Calculated properties

We ran r2SCAN+U on tetragonal Cr1 La1 O4 (#141) and found that its magnitude of CQ(Cr) is 20.3 MHz, its highest NQR transition frequency for Cr is 10.2 MHz, its EFG Vzz (O) is -5.00 ×10²¹ V/m², its quadrupole asymmetry parameter for oxygen is 0.70, its magnitude of CQ(O) is 3.10 MHz and its highest NQR transition frequency for O is 0.861 MHz.
When Hf2ZrBi (P4/mmm) is calculated with DFT (r2SCAN), the plasma frequency is 3.46 eV, the √⟨v_F²⟩ is 3.31 ×10⁵ m/s, the product of resistivity and mean free path is 14.4 ×10⁻¹⁶ Ω m², the ωp,min is 3.34 eV, the maximum Drude plasma frequency is 3.69 eV and the best-axis ρλ is 13.9 ×10⁻¹⁶ Ω m².
We ran DFT (r2SCAN) on monoclinic Ca2 Lu1 O6 Re1 (#14) and found that its theoretical Eg is 0.29 eV.
We ran hybrid DFT (HSE06) on monoclinic Er1 In2 Se4 Sm1 (#10) (remark: 4f levels left out) and found that its theoretical Eg is 0.98 eV.
When ZrFe2Pd8 (C2/m) is calculated with DFT (r2SCAN), the nearest-neighbour bond length d(Fe–Pd) is 2.60 angstrom and the nearest-neighbour bond length d(Zr–Pd) is 2.72 angstrom.
When rhombohedral Bi2 Pd2 Pt1 (#166) is calculated with DFT (r2SCAN), the ρλ along the worst axis is 14.6 ×10⁻¹⁶ Ω m².
We ran r2SCAN+rVV10 on trigonal C1 Cl2 Lu1 Sc1 (#156) and found that its nearest-neighbour bond length d(Sc–C) is 2.37 angstrom, its nearest-neighbour bond length d(Lu–C) is 2.40 angstrom, its nearest-neighbour bond length d(Sc–Cl) is 2.60 angstrom and its nearest-neighbour bond length d(Lu–Cl) is 2.67 angstrom.
When monoclinic Ca1 Cl5 Rb1 Sn1 (#15) is calculated with r2SCAN+rVV10, the band center ε_3p − E_VBM of occupied Cl states is -2.38 eV.